{"compound": "threefold-coordinated Si with two C and one O neighbours near the SiO₂/3C-SiC(001) interface", "system": "0.7 Å into the 3C-SiC from interface 1, total charge 0, reaction: Si• + H2 → Si-H + H", "method": "RPBE", "remark": "one path at one site in one model; the end is hardly a minimum; the same calculation in HSE06 missed its lab check", "barrier height for the reverse reaction [eV]": 0.01, "reaction energy ΔE_r (E_FS − E_IS) [eV]": 0.84}
{"compound": "hydroxylated α-quartz SiO₂(0001) with 9.7 geminal silanols per nm²", "system": "etch step (*O)2SiF2 + HF(g) + NH3(g) → (*O)SiF3 + *OH + NH3(g) (HF breaking the Si-O back bond, with NH3 as the proton's relay), 1.44 nm^2 surface supercell", "method": "r2SCAN+rVV10", "remark": "this method missed its lab check on barriers; a barrierless path may exist; a higher saddle may lie on the way; the saddle covers only a later part of the step; the saddle covers only part of the step", "reverse activation barrier relative to the adsorbed products [eV]": 0.15}